Simulation summary

| crystal | symmetry | case | theory | remark | result |
|---|---|---|---|---|---|
| GdCu2In | - | (110)-oriented film, about 9 Å thick, with Ti for the outermost Gd | HSE06 | - | DOS near E_F (about ±0.2 eV) 0.297 states/eV per atom; DOS spin polarization near E_F -30.62 %; largest atomic spin magnetic moment 7.093 μ_B |
| Y3O | P6_322 | neutral yttrium-site vacancy, 24-atom cell, Y-rich | r2SCAN | - | E_f 2.0 eV |
| RuCu2Al6 | P-3m1 | zinc substitutional on copper, 1 in 8 | r2SCAN | - | unit-cell edge length a 4.044 Å; c-axis lattice parameter 10.29 Å; mean distance between the dopant and its 8 nearest neighbours 2.582 Å; relative change in volume per atom 0.692 % |
| BaAu2GaAl | Cmme | nickel substitutional on gold (4-fold site), 1 in 12 | PBEsol | - | substitution energy E_sub 0.9 eV |
| WIr2Rh | Amm2 | neutral iridium-site vacancy (site 3 of 3), 32-atom cell | HISS | - | DOS near E_F (about ±0.4 eV) 0.428 states/eV per atom |
| Ga2GeSe | I-42d | - | OFR2 | - | harmonic mean of the directional hole effective masses 0.090 m₀ |
| CaAuSb | - | (10-10)-oriented film, about 8 Å thick, with In for the outermost Au | N12-SX | doubtful: this k-mesh is coarse for a metal | work function 4.5 eV |
| LaYInGa | F-43m | - | r2SCAN+SOC | - | mean atomic volume 27 Å^3/atom |
| (101) tetragonal tungsten trioxide surface | P4/ncc | 6.6 Å film | r2SCAN | doubtful: it includes the strain energy of another functional's geometry | surface energy per unit area 0.8 J/m^2 |
| FrRbK2Br3Cl | Pm | - | LAK | doubtful: it includes the strain energy of another functional's geometry | E_mix (ref. FrRbK2Cl4 and FrRbK2Br4, both P2/m) 1.396 meV per atom |
| Pd3Te4 | C2/m | neutral palladium-site vacancy (7-fold site), 28-atom cell, Pd-rich | PET-OMat-S (machine-learned potential) | - | E_f 1.1 eV |
| (100) Hf2Ir surface | I4/mmm | 6.5 Å film | SG4 | - | surface energy per unit area 2.7 J/m^2 |
| YbGd2In3 | P-3m1 | - | HSE03 | - | total magnetic moment per atom 2.5 μB/atom |
| WMo2S6 | Cm | sheet, 4 layers | rVV10 | - | cleaving energy 0.5 J/m^2 |
| CuBiSeTe | - | neutral Se-on-Te antisite in a sheet, 32-atom cell | HSE06 | - | theoretical largest spacing between adjacent energy levels near the Fermi level 0.771 eV; theoretical E_LUMO − E_HOMO 0.771 eV |
| PtNb2S4Se2 | C2/m | - | r2SCAN+SOC | doubtful: it includes the strain energy of another functional's geometry | heat of formation -0.9 eV atom⁻¹ |